Simulation summary

PBEsol at r2SCAN's lattice predicts that interstitial H next to interstitial H in monoclinic ZrO2 in P21/c (charge 0, C1 symmetry) has a length of the defect's H-H bond of 0.774 Å.